DFT results

When the (112) facet of Magnéli phase tetravanadium heptoxide is calculated with DFT-r2SCAN, the ionization energy is 5.19 eV.

We ran DFT-r2SCAN on the (100) facet of NaAg3HfTe4 (P-43m) and found that its ionization energy is 4.40 eV.

We ran DFT-r2SCAN on the (1-10) facet of Y3CuO6 (P-1) and found that its ionization energy is 6.10 eV.

When the (011) surface of MgGaBO4 (Imma) is calculated with DFT-r2SCAN, the ionization energy is 5.37 eV.

We ran DFT-r2SCAN on the (110) facet of Cs2SrF4 (Pbam) and found that its ionization energy is 5.82 eV.

When the (100) facet of yttrium orthotantalate (I4_1/amd) is calculated with DFT-r2SCAN, the ionization energy is 7.50 eV.

When the (100) facet of rock-salt lead(II) telluride (Fm-3m) is calculated with DFT-r2SCAN, the ionization energy is 4.76 eV. Measurements on PbTe (Fm-3m) find an ionisation energy of 5 eV (photoemission threshold).

When the (111) facet of Cs2InAlF6 (Fm-3m) is calculated with r2SCAN+rVV10, the ionization energy is 5.09 eV.